First-principles data

Pd9InSb2 (P-3m1)
functional: PBEsol
lowest Γ-point phonon frequency excluding acoustic modes (imaginary reported as negative): 27.05 cm^-1

Cd1 Hg2 S5 Se1 Zn3 (Cm), (001) plane strained biaxially by +2.4%
functional: r2SCAN
lowest Γ-point phonon frequency excluding acoustic modes (imaginary reported as negative): 14.35 cm^-1

sulfur(IV) oxide (P2₁2₁2₁), at a pressure of 2 GPa
functional: vdW-DF-C09
lowest Γ-point phonon frequency excluding acoustic modes (imaginary reported as negative): 81.15 cm^-1

CaRh2GaSi (I4mm)
functional: PET-OMat-S (machine-learned potential)
lowest Γ-point phonon frequency excluding acoustic modes (imaginary reported as negative): 145.1 cm^-1

Mo1 N3 Ta2 (R32), uniaxial strain ε = +1% along [0001]
functional: HSE06
lowest Γ-point phonon frequency excluding acoustic modes (imaginary reported as negative): 176.9 cm^-1

Co3 Cu1 Nb1 Ta1 (R3m), (0001) plane strained biaxially by +1.5%
functional: PBEsol
lowest Γ-point phonon frequency excluding acoustic modes (imaginary reported as negative): -83.70 cm^-1

stannite-type silver zinc tin sulfide, +1% biaxial (110) strain at constant perpendicular cell length
functional: PBEsol
lowest Γ-point phonon frequency excluding acoustic modes (imaginary reported as negative): 47.74 cm^-1

Br1 Cl2 In1 (C2/m), +3% shear deformation between [010] and [001]
functional: HSE06+D3
lowest Γ-point phonon frequency excluding acoustic modes (imaginary reported as negative): 54.84 cm^-1